Simulation summary

Calculations on the surface reaction MoO2Cl2_ads → MoOCl2_ads + O_ads on Mo(321) with 7.2 × 10¹⁴ cm⁻² of preadsorbed CO (supercell area of 1.11 nm²) with r2SCAN+rVV10//rev-vdW-DF2 (remark: the same calculation in rev-vdW-DF2 missed its lab check on clean surfaces' barriers; the layer rearranges into a higher form than its reference, and a lower one may exist) yield an energy of the transition state relative to the gas-phase reactant of -4.27 eV and an energy of the transition state less that on the clean surface, both relative to the gas of 2.29 eV.

With RPBE//rev-vdW-DF2, we obtain for O2* dissociation to 2 O* on Rh(111) + 1.3 hfac/nm² (1.57 nm² cell, hfac: hexafluoroacetylacetonate) (remark: any barrier to entering the layer is left out) an energy of the transition state relative to the gas-phase reactant of -0.76 eV.

With RPBE//rev-vdW-DF2, we obtain for the surface reaction HCOOH* → HCO* + OH* on Ru(10-15) precovered with 1.8 (EtCp)/nm² (supercell area of 1.69 nm²) (remark: any barrier to entering the layer is left out) an energy of the transition state relative to the gas-phase reactant of 0.22 eV.

With rev-vdW-DF2, we obtain for the reaction Ni(iPr-dad)2* → Ni(iPr-dad)* + iPr-dad* on Al/Ni-terminated NiAl(110) precovered with 1.8 CH3CH(CH2)CH3 per nm² (1.64 nm² cell, iPr-dad: 1,4-diisopropyl-1,4-diazabutadiene) (remark: this method missed its lab check on clean surfaces' barriers; any barrier to entering the layer is left out; DFT didn't follow the whole path) an energy of the transition state relative to the gas-phase reactant of -0.26 eV.

With optB88-vdW//rev-vdW-DF2, we obtain for the reaction SiH4* → SiH3* + H* on Si-terminated CoSi2(111) precovered with 6.3 CH2CHCH2 per nm² (1.12 nm² cell) (remark: the same calculation in rev-vdW-DF2 missed its lab check on clean surfaces' barriers; the barrier may be too high, as the path starts above the reactants' lowest state; the surface itself rearranges; the layer rearranges into a higher form than its reference, and a lower one may exist; the search may have missed a lower arrangement of the layer; the barrier may be too low, as DFT didn't follow the whole path) an energy of the transition state relative to the gas-phase reactant of 1.95 eV.

Calculations on the reaction Ir(MeCp)(cod)* → Ir(cyclo[C(CH2)CHCHCHCH])(cod)* + H* on Ir(111) precovered with 3.7 NH per nm² (1.61 nm² cell, cod: 1,5-cyclooctadiene) with optB88-vdW//rev-vdW-DF2 (remark: the same calculation in rev-vdW-DF2 missed its lab check on clean surfaces' barriers; the layer has a lower arrangement that the search missed; the search may have missed a lower arrangement of the layer; any barrier to entering the layer is left out) yield an energy of the transition state relative to the gas-phase reactant of 0.02 eV.

Calculations on the reaction SiH3N(CH3)2* → SiH2N(CH3)2* + H* on Si-terminated TaSi2(10-12) precovered with 6.5 I per nm² (1.53 nm² cell) with optB88-vdW//rev-vdW-DF2 (remark: the same calculation in rev-vdW-DF2 missed its lab check on clean surfaces' barriers; the surface itself rearranges; the search may have missed a lower arrangement of the layer) yield an energy of the transition state relative to the gas-phase reactant of 1.50 eV.

Calculations on CH3CH2CH2CH3* dissociating to CH3CH2CH2CH2* + H* on Al/Cu-terminated η2-CuAl(001) (b < c < a) with RPBE//rev-vdW-DF2 yield an energy of the transition state relative to the gas-phase reactant of 1.79 eV.

Calculations on Ta(CH3)3Cl2* dissociation to Ta(CH3)2Cl2* and CH3* on the Al-terminated Al3Ta(110) surface at a precoverage of 17.9 Ta nm⁻² (supercell area of 1.4 nm²) with optB88-vdW//rev-vdW-DF2 (remark: the same calculation in rev-vdW-DF2 missed its lab check on clean surfaces' barriers; DFT didn't follow the whole path; further bonds break past the saddle) yield an energy of the transition state relative to the gas-phase reactant of -4.99 eV.

Calculations on the reaction MoO2Cl2* → MoOCl2* + O* on Si-terminated Mo3Si(110) precovered with 14.8 H per nm² (1.35 nm² cell) with r2SCAN+rVV10//rev-vdW-DF2 (remark: the same calculation in rev-vdW-DF2 missed its lab check on clean surfaces' barriers; the layer rearranges into a higher form than its reference, and a lower one may exist; a lower path, on which other bonds change too, may exist) yield an energy of the transition state relative to the gas-phase reactant of -1.96 eV and an energy of the transition state less that on the clean surface, both relative to the gas of 0.51 eV.

Calculations on the elementary reaction Si3H8* → SiH3SiH2SiH2* + H* on Si-terminated WSi2(112) (tetragonal phase) at a preadsorbed Si coverage of 9.6 nm⁻² (supercell area of 1.24 nm²) with RPBE//rev-vdW-DF2 yield an energy of the transition state relative to the gas-phase reactant of 0.96 eV and an energy of the transition state less that on the clean surface, both relative to the gas of 0.25 eV.

Calculations on the reaction Co(iPr-dad)2* → Co(CH3CH(CH3)NCHCNCH(CH3)CH3)(iPr-dad)* + H* on Co/Si-terminated CoSi(100) precovered with 2.6 CH3 per nm² (1.56 nm² cell, iPr-dad: 1,4-diisopropyl-1,4-diazabutadiene) with RPBE//rev-vdW-DF2 (remark: any barrier to entering the layer is left out) yield an energy of the transition state relative to the gas-phase reactant of 1.54 eV.